At the LDA level, Ba2Ag4Sn3Bi [No. 115] shows a N(E) within ~0.4 eV of EF of 0.457 states/eV per atom.

According to HSE06, PdIn2 [C2/m] has a N(E) within ~0.4 eV of EF of 0.315 states/eV per atom.

According to HSE06, a neutral Pt-on-Al antisite defect in RuPtAl2 [No. 123] (supercell of 32 atoms) has a N(E) within ~0.4 eV of EF of 0.166 states/eV per atom.

According to r2SCAN, Co substituting for Cu (4-fold site) in Ca2MgCu3As4 [C222] (1 in 9) (remark: doubtful: the run may have ended in a false, metastable or unconverged electronic or spin state) has a N(E) within ~0.4 eV of EF of 0.175 states/eV per atom, a spin polarization around the Fermi energy of -36.53 %, a total magnetization of the cell of 2.13 μB and a highest spin moment of any atom of 1.835 μB.

According to M11-L, a neutral native Hf interstitial in ordered Hf2BiAs0.5P0.5 [No. 164] (supercell of 32 atoms) has a N(E) within ~0.4 eV of EF of 0.389 states/eV per atom.

At the HSE12+SOC level, Ta3Nb4Mo [Im-3m] shows a N(E) within ~0.4 eV of EF of 0.983 states/eV per atom and a mixing enthalpy with respect to Im-3m Ta3Mo5 and Im-3m Ta3Nb5 of 28.82 meV/atom.

According to HSE06, Re substituting for Ti in NiAs-type TiSe [P63/mmc] (1 in 18) has a N(E) within ~0.4 eV of EF of 0.452 states/eV per atom.

According to PBEsol, a Br dopant on a S site (site 2 of 3) in vanadium(III) sulfide [No. 2] (site fraction 1/18) has a N(E) within ~0.4 eV of EF of 0.628 states/eV per atom, a spin polarization around the Fermi energy of 15.32 %, a total magnetization of the cell of 7.055 μB and a highest spin moment of any atom of 1.529 μB.